Simulation summary

Within r²SCAN ΔSCF on r²SCAN+rVV10 geometries, a C atom (bonded to 2 H and 2 C) of intact adsorbed EtCOOH on dehydrated a-SiO2 surface carrying free OH groups (1.4 per nm²) alongside strained, exposed Si atoms (coverage = 0.69/nm2) (remark: not checked against measurements; one small patch, and a learned potential made the glass; the surface is metastable, as it has a lower form; at best metastable, as a reacted form is lower) is found to have a core-level C 1s binding-energy shift (relative to C bonded to 2 H and 2 C in gaseous EtCOOH) of 0.62 eV, an initial-state part of the C 1s shift (relative to C bonded to 2 H and 2 C in gaseous EtCOOH) of 1.29 eV and a final-state (screening) part of the C 1s shift (relative to C bonded to 2 H and 2 C in gaseous EtCOOH) of -0.67 eV. Within transition-state theory on ωB97M-V//PBE0-D3(BJ), the gas-phase reaction TaCl5 + H2S → TaCl4(SH) + HCl (remark: not checked against measurements; the barrier from the reactants' complex may be much higher) is found to have a base-10 logarithm of the per-molecule reaction rate in s⁻¹ at 200 °C and p(co-reactant) = 100 Pa of -1.0, a base-10 logarithm of the per-molecule reaction rate in s⁻¹ at 300 °C and p(co-reactant) = 100 Pa of -0.3 and a base-10 logarithm of the per-molecule reaction rate in s⁻¹ at 400 °C and p(co-reactant) = 100 Pa of 0.2. Hf0.5Zr0.5O2 in the monoclinic P21/c phase with cation-site fractions of 12.5% Al and 6.25% Ge and a compensating O-site vacancy fraction of 3.12% (zero pressure, one Hf13Zr13Al4Ge2O62 SQS) was studied in HSE (remark: not checked against measurements), where its shortest edge length of the pseudo-cubic unit cell equals 5.098 Å, its length of the middle pseudocubic axis equals 5.105 Å and its longest pseudocubic lattice parameter equals 5.290 Å. Within PBEsol on r²SCAN geometries, an extra Cu atom in amorphous HfAl2O5 (Fermi level at mid-gap) (remark: not checked against measurements; a learned potential made the glass) is found to have a preferred charge state of 1 e. A surface Cu atom (bonded to 9 Cu, and to Co of the adsorbate; level with the adsorbate-free surface's top heavy atom) beside intact adsorbed CoCp(CO)2 on bare Cu(111) (coverage 1.14 per nm²) was studied in RPBE ΔSCF on r²SCAN+rVV10 geometries (remark: its lab check passed, but had no case like this), where its Cu 2p3/2 BE (vs. E_F, one-point calibration to experiment) equals 932.60 eV and its Cu 2p3/2 BE shift from the substrate signal equals -0.21 eV. the gas-phase reaction e + RhF(CO)3 → CO⁺ + RhF(CO)2 + 2e was studied in r²SCAN-D4//ωB97X-D3(BJ) (remark: not checked against measurements), where its 0 K thermochemical limit for the reaction equals 15.17 eV. Within HSE06 on r²SCAN geometries, a Zn atom (bonded to 4 O at 1.92 to 2.15 Å) in amorphous In-Ga-Zn oxide (In:Ga:Zn = 1:1:2) (defect-free, quenched sample 6) (remark: such values missed their lab check; a learned potential made the glass) is found to have a C_Q(⁶⁷Zn) of -23.9 MHz. Within GGA-PBEsol, the band of the symmetric Si-H stretch of SiH3 bonded to Ge (one mode per cell) at the reacting site after the step Si2H6(g) → SiH3* + SiH3* (at the two atoms of one dimer (bare Si and bare Ge)) on otherwise H-covered Si(001)-2×1 (2.4 nm² cell) (remark: not checked against measurements; the product may have lower forms) is found to have an infrared intensity I_⊥ (per cell, field perpendicular to the surface plane) of 17 km/mol. Within LDA, perovskite LaAlO3 (stress-free, space group Imma, pseudocubic axes a ≤ b ≤ c) (remark: the same calculation in PBEsol on the r2SCAN+rVV10 structure missed its lab check) is found to have an optical dielectric constant along the a axis of 4.72, an optical dielectric constant along the b axis of 4.77 and a cc component of the high-frequency dielectric tensor ε_∞ of 4.78. a bilayer heterojunction with a MoS2 top layer and a polar CuBiP2S6 bottom layer (2×2 top layer, 1×1 polar bottom layer strained to fit, its intrinsic dipole pointing to MoS2 above its Cu side) was studied in r²SCAN+rVV10 (remark: not checked against measurements), where its valence band maximum relative to the vacuum above (at Γ in the supercell's folded zone) equals -6.034 eV, its contribution of layer 1 from the bottom to the valence band maximum equals 11 %, its contribution of layer 2 from the bottom to the valence band maximum equals 89 %, its conduction band minimum relative to the vacuum above (at K in the supercell's folded zone) equals -4.383 eV, its layer 1 contribution to the CBM (layers counted from the bottom) equals 0.00 % and its layer 2 contribution to the CBM (layers counted from the bottom) equals 100 %. Within r²SCAN+rVV10, the reaction N-H* + Ru(tmm)(CO)3 → N-Ru(CO)3(tmm·H)* (Ru(tmm)(CO)3 = tricarbonyl(trimethylenemethane)ruthenium) at a full inhibitor layer of HCOOH (bound by HCOOH + NH2* → CHO2* + NH3; 4.3 per nm²), less one molecule per cell, on amorphous Si3N4 with 4.3 NH2 and 4.3 NH per nm² (1.16 nm² cell) (remark: not checked against measurements; its edge-sharing tetrahedra may be unusually reactive; one patch of a glass that a learned potential made; the slab has a lower form) is found to have a reaction energy from the separated reactants to the adsorbed products of -0.05 eV. the reaction HfCl2(NH2)(g) + e⁻ → HfCl2⁻(g) + NH2(g) was studied in B2GP-PLYP-D3(BJ)//ωB97X-D3(BJ) (remark: not checked against measurements), where its 0 K thermochemical limit for the reaction equals 3.22 eV. Within PBE0-D3(BJ) on r²SCAN+rVV10 geometries, the reaction La-O + HF → La-F + H-O of one molecule with one La-O bond in glassy La2O3 (average of 3 typical bonds) (remark: the same calculation in r2SCAN+rVV10 missed its lab check on reaction energies; a learned potential made the glass; the search is unsure in glasses with a metal; at some sites the attacked bond doesn't fully break) is found to have an overall reaction energy from the free gas molecule and guest-free glass to the product (negative if downhill) of -1.40 eV. Within transition-state theory on optB88-vdW//r²SCAN+rVV10, tricarbonyl(trimethylenemethane)ruthenium adsorbed on a full inhibitor layer of 1,3-dimethylimidazol-2-ylidene (bound by IMe → C5H7N2* + ½ H2; 3.8 per nm²), less one molecule per cell, on pristine Ru(0001) (A = 1.57 nm², P = 10 Pa) (remark: not checked against measurements; the adsorbed precursor has a lower state, perhaps behind a barrier; with estimated vibrations) is found to have a lg θ_eq for molecular adsorption at 250 °C, with no reactions considered of -5.1. CH3NCH on Si-terminated Mo5Si3(110) was studied in rev-vdW-DF2, where its shortest interfacial C–Si bond, adsorbate C to surface Si equals 1.90 Å, its shortest interfacial C–Mo bond, adsorbate C to surface Mo equals 2.28 Å, its shortest interfacial N–Mo bond, adsorbate N to surface Mo equals 2.11 Å, its r(C–H) within the adsorbate equals 1.10 Å and its maximum C–N bond distance in the adsorbate equals 1.47 Å. Within rev-vdW-DF2//r²SCAN+rVV10, the etch step *Nb + *Cl → NbCl(g) (the Nb is an adatom, and takes Cl from the terrace) on Nb(110) with 0.8 Cl/nm² on the terrace (A = 1.23 nm² per surface cell) (remark: not checked against measurements; its electronic state is in doubt; the open-shell product is less sure) is found to have a net reaction energy after product desorption of 6.03 eV and an E_des of the gaseous product of 5.84 eV. the aqueous-phase conversion of [In(H2O)6]³⁺ to [In(C3H6NO3)(H2O)4]²⁺ by uptake of C3H6NO3⁻ and loss of 2 H2O (ligand, in any protonation state: L-serinate) was studied in ωB97M-V/SMD//B3LYP-D4 with 12 explicit outer waters (remark: this method missed its lab check; the method's mean absolute error on like measurements is 1.8 log units), where its log K for binding at 25 °C equals 11.1 and its ΔG° of reaction at 25 °C equals -63.4 kJ/mol. the gas-phase dissociation AlMe(hfac) → AlMe + hfac (hfac: hexafluoroacetylacetonato) was studied in B2GP-PLYP-D3(BJ)//ωB97X-D3(BJ) (remark: not checked against measurements), where its BDE at 0 K equals 5.41 eV. An isolated [2-1-10] wire in vacuum, 0.48 nm in diameter, of TaSi2 in #180 (6 atoms/cell, cell formula Ta2Si4) was studied in PBEsol on rescaled r²SCAN geometries (remark: this method missed its lab check on elements' work functions; partly reconstructed from the ideal cut; counted from a Fermi level inside its gap), where its work function equals 4.38 eV. Within r²SCAN+rVV10, a Cl atom (bonded to Si of the surface; one of 2 alike) of reacted Si2Cl6 (split into Cl4Si2 (on Ni and Si) and 2 × Cl (on Si)) on bare NiSi(010), in the setting Pnma, whose b is the shortest axis (coverage 0.89 per nm²) (remark: the thin slab distorts; the surface is metastable, as it has a lower form; other products may be lower) is found to have an adsorbate–surface Cl–Si bond length of 2.14 Å and a height above the topmost non-hydrogen atom of the adsorbate-free surface of 1.8 Å. An O atom (of a hydroxyl; neighbours Zn at 2.00 Å (which has 4 O), In at 2.17 Å (5 O); H at 0.970 Å; 0.97 Å from the defect) at interstitial H (charge +1; as a hydroxyl; nearest metals Zn at 2.4 Å, Ga at 2.5 Å, In at 2.8 Å, In at 2.9 Å and Zn at 2.9 Å) in amorphous InGaZnO4 was studied in LAK on r²SCAN geometries (remark: such values missed their lab check; a learned potential made the glass; includes a lasting rearrangement of the glass), where its ¹⁷O quadrupole coupling constant (C_Q) equals -5.92 MHz and its asymmetry parameter of the nuclear quadrupole interaction equals 0.34. Within transition-state theory on PBE0-D3(BJ), the gas-phase reaction BiH2(OEt) → BiH3 + MeCHO (remark: not checked against measurements) is found to have a log10 of the high-pressure-limit rate constant in s⁻¹ at 200 °C of -8.0, a log10 of the high-pressure-limit rate constant in s⁻¹ at 300 °C of -4.2 and a log10 of the high-pressure-limit rate constant in s⁻¹ at 400 °C of -1.6. the gas-phase reaction Al(CH3CH(CH3)O)I2 → Al(CH3)I2 + CH3CHO was studied in PBE0-D3(BJ) (remark: not checked against measurements), where its molar enthalpy of reaction at 298 K equals 161.5 kJ/mol and its molar reaction entropy at 298 K, 1 bar equals 191 J/(mol K). AlH2(N(CH3)3) adsorbed on Ni(111) was studied in rev-vdW-DF2, where its net Bader charge of the adsorbate equals 1.07 e, its ΔΦ_ads at an area of 0.85 nm² per adsorbate equals -2.68 eV and its harmonic ν_max of the adsorbate equals 3040 cm⁻¹.